First-principles data

yttrium oxyorthogermanate (Y₂GeO₅) (Cmc2₁, orthorhombic), +2% (001) biaxial strain by r²SCAN => maximum first-shell bond length around yttrium 2.455 Å, strain perpendicular to the (001) plane -0.904 %
CaCdHf₂O₆ (Imm2, orthorhombic) by r²SCAN => E_form -3.18 eV atom⁻¹